First-principles data

an adatom of Se on free-standing monolayer 1T-PtSe2 by dielectric-dependent range-separated hybrid r2SCAN (remark: a charge is only barely stable) => favoured charge state q for E_F in the middle of the gap 0.00 e, upper end of the range of stable charges 1 e, minimum stable charge state -1 e
surface reaction CH3C(C)C(C)CH2_ads → CH3C(C)C(C)CH_ads + H_ads on single-crystal Ru(10-11) by harmonic transition-state theory on r2SCAN+rVV10//rev-vdW-DF2 (remark: the same calculation in rev-vdW-DF2 missed its lab check on barriers) => log₁₀ of the forward rate constant k_f (s⁻¹) at 200 °C 7.3, log₁₀ of the forward rate constant k_f (s⁻¹) at 300 °C 8.4, log₁₀ of the forward rate constant k_f (s⁻¹) at 400 °C 9.1, base-10 logarithm of the per-site reverse rate constant in s⁻¹ at 300 °C and unit coverages 6.5
amorphous ternary oxide containing indium and zinc in a mole ratio of 1 to 1, O atom (bonded to 2 In and 2 Zn; 3.82 Å from the defect) at interstitial H (charge -1; as H on metal; nearest metals Zn at 1.7 Å, Zn at 1.8 Å, In at 2.8 Å, Zn at 2.9 Å and Zn at 3.1 Å) by r2SCAN meta-GGA (remark: such values missed their lab check; a learned potential made the glass; usually not the lowest form at this charge) => ¹⁷O quadrupolar coupling constant C_Q 2.19 MHz, EFG asymmetry parameter η 0.83
vapor-phase ligand metathesis of WF6 with AlCl3 giving WClF5 and AlCl2F by transition-state theory with Eckart tunneling on PBE0-D3(BJ)//ωB97X-D3(BJ) (remark: not checked against measurements; a lower saddle may exist) => common logarithm of the high-pressure limiting rate coefficient in cm³ molecule⁻¹ s⁻¹ at 100 °C -21.0, common logarithm of the high-pressure limiting rate coefficient in cm³ molecule⁻¹ s⁻¹ at 200 °C -19.8, common logarithm of the high-pressure limiting rate coefficient in cm³ molecule⁻¹ s⁻¹ at 300 °C -18.9, common logarithm of the high-pressure limiting rate coefficient in cm³ molecule⁻¹ s⁻¹ at 400 °C -18.3
trigonal SiO2 (silica) (#152), α-quartz structure, uniaxial tension along [2-1-10], all other stress components relaxed by r2SCAN meta-GGA => Si-O bond length (most elongated bond of this type) under a tensile strain of 27.5% 1.749 Å, Si-O bond length (most elongated bond of this type) under a tensile strain of 30% 1.772 Å, Si-O bond length (most elongated bond of this type) under a tensile strain of 32.5% 1.798 Å
atomic N adsorbed on Si0.5Ge0.5(100), with OH on each dimer's Si and H on its Ge, on alternate sides of the row, areal density of adsorbates: 0.82 nm⁻² by r2SCAN+rVV10 (remark: the gap nearly closes, so it's sensitive to the cell and method; one random arrangement of the alloy; a bond of the surface opens) => deformation energy of the substrate 1.25 eV, interaction energy of adsorbate and substrate frozen in their adsorbed geometries -5.85 eV, nonlocal dispersion contribution to the adsorption energy -0.07 eV, change in zero-point energy upon adsorption 0.10 eV, harmonic wavenumber of the highest-frequency adsorbate mode 1087 1/cm
reaction 5/9 Al3Sc(s) + Al(CH3)2Cl(g) → 2/3 Al4C3(s) + 1/3 ScCl3(s) + 2/9 ScH2(s) + 25/9 H2(g) by RPBE//rev-vdW-DF2 (remark: this method missed its lab check, putting depositions too far uphill) => reaction energy (electronic) 0.68 eV, free energy of reaction, ΔG_r, at 200 °C and a partial pressure of 1 bar for each gas -0.25 eV, free energy of reaction, ΔG_r, at 300 °C and a partial pressure of 1 bar for each gas -0.34 eV, free energy of reaction, ΔG_r, at 400 °C and a partial pressure of 1 bar for each gas -0.44 eV
lone strontium adatom on suspended monolayer 1H-TaS2 with a tantalum monovacancy, adsorbed state, relaxed by rev-vdW-DF2 (remark: the same calculation in r2SCAN+rVV10 missed its lab check) => perpendicular distance from the mid-plane of the sheet 3.34 Å
hydrogenated amorphous silicon-carbon alloy (a-SiC:H) with 42 at.% H (model composition Si40C44H60), reaction Si-Si + H2 → Si-H + H-Si of one molecule with one Si-Si bond, at one 2.41 Å bond picked as typical, with the attacked Si bonded to 3 C and 1 Si, and the leaving Si to 3 C and 1 Si at angles of 100°, 104° and 118° to the bond, in the product by r2SCAN+rVV10 (remark: the glass is a bond-switching model) => distance of the leaving Si from the Si under attack 3.34 Å, Si(attacked)–H(attacking, from the molecule) distance 1.49 Å, H···H distance (attacking atom of the molecule to transferred atom) 3.57 Å, distance between the leaving-group silicon and the transferring hydrogen 1.51 Å
the gas-phase dissociative electron attachment e⁻ + Si(SiMe3)F2 → SiF2⁻ + SiMe3 by r2SCAN-D4//ωB97X-D3(BJ) (remark: not checked against measurements) => thermodynamic threshold (T = 0 K) 1.06 eV
cubic Al (aluminum) (#225), free-standing (111) slab, 1.38 nm thick,, 6-monolayer film, J ∥ [10-1], 300 K by RPBE on rescaled r2SCAN geometries (remark: not checked against measurements) => ballistic electrical conductance per unit width with a rigid -0.2 eV shift of the Fermi level 23.2 G₀/nm, ballistic electrical conductance per unit width with a rigid -0.1 eV shift of the Fermi level 24.4 G₀/nm, ballistic electrical conductance per unit width with a rigid +0.1 eV shift of the Fermi level 23.0 G₀/nm, ballistic electrical conductance per unit width with a rigid +0.2 eV shift of the Fermi level 22.1 G₀/nm
tetragonal MoSi2 (molybdenum disilicide) (#139), Pd substituting for Mo at the (110) stacking fault, one half-crystal displaced by 1/4[1-11] relative to the other by r2SCAN meta-GGA => Q_Bader(Pd), site nearest the fault plane -0.64 e, nearest-neighbour distance of Pd at the site closest to the fault plane 2.532 Å, net atomic charge of Pd from Bader analysis, far from the fault -0.63 e, nearest-neighbor distance of Pd far from the fault 2.623 Å, defect relaxation volume away from the fault, in the bulk-like region 2.2 Å3
tin cluster (n = 3) on a bare alpha-phase Al2O3(0001) substrate, lowest-energy structure found, unreacted with the surface by rev-vdW-DF2 (remark: the same calculation in r2SCAN+rVV10 missed its lab check; the program warned about an electronic state) => E_b/n relative to isolated gas-phase atoms (positive = bound) 2.86 eV
gas-phase electron-impact dissociative ionization HfClBr + e⁻ → Cl⁺ + HfBr + 2e⁻ by ωB97M-V//ωB97X-D3(BJ) (remark: not checked against measurements; spin-contaminated) => thermodynamic threshold (T = 0 K) 18.29 eV
reaction Co(iPr-dad)* → Co* + iPr-dad* on Al/Co-terminated CoAl(110), iPr-dad: 1,4-diisopropyl-1,4-diazabutadiene by RPBE//rev-vdW-DF2 (remark: the program warned about an electronic state; DFT didn't follow the whole path) => activation energy from the adsorbed reactant 0.85 eV
gas-phase dissociation ScCp3⁺ → ScCp2 + Cp⁺ by ωB97M-V//ωB97X-D3(BJ) (remark: not checked against measurements) => E_diss at 0 K 4.50 eV
the reaction CCO* → CO* + C* on Rh(211) by harmonic transition-state theory on optB88-vdW//rev-vdW-DF2 (remark: the same calculation in rev-vdW-DF2 missed its lab check on barriers) => log₁₀ of the forward rate constant k_f (s⁻¹) at 200 °C 8.7, log₁₀ of the forward rate constant k_f (s⁻¹) at 300 °C 9.5, log₁₀ of the forward rate constant k_f (s⁻¹) at 400 °C 10.1, base-10 logarithm of the per-site reverse rate constant in s⁻¹ at 300 °C and unit coverages 0.9
gas-phase reaction Be(NEt2)2 → Be(NEt2) + NEt2 by CCSD(T)//PBE0-D3(BJ) (remark: not checked against measurements) => bond dissociation energy at 298 K (as an enthalpy) 435.0 kJ mol⁻¹
gaseous CuCl(NMe3)⁻, doublet, anion of: chloro(trimethylamine)copper by ωB97X-D3(BJ) (remark: the ion is at best metastable) => Cu partial atomic charge (Hirshfeld) -0.30 e, Cl partial atomic charge (Hirshfeld) -0.56 e, Hirshfeld charge on the trimethylamine ligand -0.13 e, unpaired spin population on copper from Hirshfeld analysis 0.80, unpaired spin population on chlorine from Hirshfeld analysis 0.04, Hirshfeld spin population on the trimethylamine ligand 0.15
Co (P63/mmc), randomly placed interstitial C atoms, 6.2 per 100 lattice sites, begun with parallel moments, atoms at rest, averaged over directions, two spin channels in parallel by r2SCAN + Kubo-Greenwood on PBEsol geometries (remark: not checked against measurements; spin mixing could raise it; functionals differ widely on it; this functional tends to overestimate metals' moments) => ρ_res 39.8 uOhm cm, residual resistivity per unit defect concentration 6.4 μΩ cm per % of sites
amorphous InGaZnO4 quenched at 3 K/ps, O atom (bonded to 1 In, 1 Ga and 1 Zn; 3.91 Å from the defect) at an O vacancy (charge +2; the missing O was bonded to 3 In; nearest metals In at 1.9 Å, In at 2.3 Å, In at 2.3 Å, Ga at 3.0 Å and Ga at 3.5 Å) by HSE06 on r2SCAN geometries (remark: such values missed their lab check; a learned potential made the glass) => ¹⁷O quadrupolar coupling constant C_Q -5.19 MHz
clean Mo(110), bis(ethylbenzene)molybdenum adsorbed on a full inhibitor layer of butanethiol (bound by BuSH → C4H9S* + ½ H2; 5.9 per nm²), surface cell area 1.54 nm², p = 10 Pa by transition-state theory on rev-vdW-DF2//r2SCAN+rVV10 (remark: not checked against measurements; a structure isn't fully relaxed; with estimated vibrations) => log10 of the equilibrium fractional coverage by the intact molecule at 250 °C, ignoring reactions -11.6
free pair of neutral rubidium and rhenium atoms, lowest electronic state found, relative to the separated-atom limit by scalar-relativistic r2SCAN (remark: not checked against measurements; lacks spin-orbit coupling, which matters here) => V(r = 3 Å) -0.424 eV
baddeleyite-type hafnium oxide, Si substituting for Hf neighboring F substituting for O, ground-state configuration in each charge state by HSE06 hybrid DFT (remark: the supercell may bias an open shell's anisotropy; not checked against measurements) => ε(+1/0) − E_VBM at ΔV/V = -1.5% (hydrostatic) 4.824 eV, CTL (+1/0) referenced to the valence band edge at -1% strain, uniaxial loading along [100] 4.813 eV
amorphous indium gallium zinc oxide with an atomic ratio of In:Ga:Zn = 5:1:3, O atom (bonded to 2 In, 1 Ga and 1 Zn; 2.57 Å from the defect) at an O vacancy holding one H (charge -1; as H on metal; the missing O was bonded to 1 Ga and 2 Zn; nearest metals In at 1.6 Å, In at 1.8 Å, Zn at 1.9 Å, Zn at 3.5 Å and In at 3.6 Å) by r2SCAN meta-GGA (remark: such values missed their lab check; a learned potential made the glass; it may ionize in a larger cell; metals trap two of the electrons, and in HSE06 such forms are almost never as stable as charge +1) => ¹⁷O quadrupolar coupling constant C_Q 2.29 MHz, EFG asymmetry parameter η 0.63
the gas-phase reaction Ge(nBu)Cl3 → GeCl3 + nBu by r2SCAN-D4//PBE0-D3(BJ) => bond dissociation energy at 298 K (as an enthalpy) 290.1 kJ mol⁻¹
Ir(111) with one fcc-bound O atom per four top-layer Ir atoms (2×2 periodicity), N atom (bonded to 2 C and Ta; N-C 1.40 to 1.46 Å, N-Ta 2.07 Å; one of 3 alike) of intact adsorbed Ta(NMe2)5, adsorbed at an areal density of 0.98/nm² by r2SCAN+rVV10 (remark: at best metastable, as a reacted form is lower) => height above the topmost non-hydrogen atom of the adsorbate-free surface 2.6 Å
the gas-phase reaction SiH3(OSiH3) → SiH3 + OSiH3 by ωB97M(2)//PBE0-D3(BJ) (remark: not checked against measurements) => bond dissociation energy at 298 K (as an enthalpy) 536.4 kJ mol⁻¹
the gas-phase dissociation VI2 → VI + I by PBE0-D3(BJ)//ωB97X-D3(BJ) (remark: not checked against measurements) => bond dissociation energy (BDE) at 0 K 3.28 eV
Li2RhGa (F-43m), r2SCAN structure by HSE06 + Boltzmann transport with a constant relaxation time (remark: the same calculation in r2SCAN missed its lab check on Hall coefficients for a constant mean free path; the mean Hall coefficient's sign depends on the scattering that is assumed) => weak-field ordinary Hall coefficient at 295 K 0.200 ×10⁻¹⁰ m³/C
epitaxial Al film lattice-matched in plane to the bare TiC(100) substrate, 3 monolayers by r2SCAN+rVV10 => work function Φ 4.27 eV, d_min(first layer–C_sub) 1.98 Å, atoms-in-molecules (AIM) charge per atom of the first layer 0.54 e, magnitude of the topmost atomic layer's Hirshfeld magnetic moment per atom (spin only) 0.00 μ_B
tetragonal lead titanate (#99), Sn substituting for Pb by r2SCAN with HSE06 band edges (remark: the host's gap is unsure) => E(2+/0) - E_VBM 1.04 eV, E_CBM - E(2+/0) 2.02 eV